First-principles data

Formula & Symmetry & Case & Theory & Result \\
\hline
K$_4$HgP$_2$ & No. 166 & - & r2SCAN+rVV10 & heat of formation -0.48 eV/atom \\
LiAlTiSe$_4$ & No. 82 & (100) surface & DFT (r2SCAN) & ionization energy 6.46 eV \\
AgCrVSe$_4$ & No. 74 & - & r2SCAN+rVV10 & D$_{calc}$ 5.83 g/cm³; energy relative to competing phases 26 meV/atom; cohesive energy (E$_{coh}$) 3.91 eV/atom; total density of states (TDOS) at E$_F$ 0.40 per eV per atom \\
Sn$_4$Si & No. 147 & - & DFT (r2SCAN) & mean atomic volume 31.9 A^3/atom \\